letovicite (N₃H₁₃S₂O₈) was studied in r2SCAN+rVV10, where its effective electron mass at 20° to the [10−1] direction equals 0.51 m_e, its b-axis electron effective mass equals 0.52 m_e and its effective electron mass at 4° to the [101] direction equals 0.54 m_e.
MnGe₂Te₂F₂ in P-4m2, tetragonal was studied in r2SCAN, where its m_e* (∥ ab) equals 0.24 m_e and its electron effective mass along the c axis equals 1.1 m_e.
Within r2SCAN, FrF₃ in P2₁2₁2₁, orthorhombic is found to have an effective electron mass in the a direction of 10 m_e and a b-axis electron effective mass of 28 m_e.
Within r2SCAN, Cs2LiH3 in Cmcm is found to have a b-axis electron effective mass of 0.70 m_e, an effective electron mass in the a direction of 0.82 m_e and an electron effective mass along the c axis of 0.83 m_e.